cadmium hafnate in #63 was studied in PBEsol, where its calculated bandgap equals 2.56 eV.